DFT results

Task: estimate the r2SCAN+rVV10 result for a freestanding Hf0.5Zr0.5O2 membrane with (011) faces and 8 cation layers, derived from the polar oIII polymorph (Pca2_1) (polarization along the c axis, alternating Hf/Zr layers, coverage of 3 HF per 37 Å² on each surface) (remark: not checked against measurements; includes the effect of the field from its faces' net charge; the bare film is only metastable).
Answer: E_ads per HF on the clean slab (negative if exothermic) -2.115 eV

Task: estimate the r2SCAN+rVV10 result for a freestanding HfO2 membrane with (100) faces and 6 cation layers, derived from the polar oIII polymorph (Pca2_1) (c-axis polarization, substitution of 2 F for one O on both sides of the slab (2 per side, cell area 25 Å²)) (remark: not checked against measurements; the bare film is only metastable).
Answer: ΔE per O → 2 F exchange vs. the bare slab (HF in, H2O out, negative if favorable) -2.417 eV and ionization potential change ΔI compared with the bare slab (bulk valence band top to vacuum level, both faces averaged) 1.42 eV

Task: estimate the PBEsol on r2SCAN+rVV10 geometries result for a vacuum-separated ZrO2 (010) slab containing 6 cation planes and constructed from the antipolar orthorhombic structure (space group Pbca) (indexing cell 10.1 Å × 5.3 Å × 5.1 Å, O-to-NH substitution density of 2 per 51 Å² per side) (remark: not checked against measurements; the bare film is only metastable).
Answer: total-energy change per substitution of NH for O on the bare film, with uptake of NH3 and release of H2O (negative when energetically favoured) 0.833 eV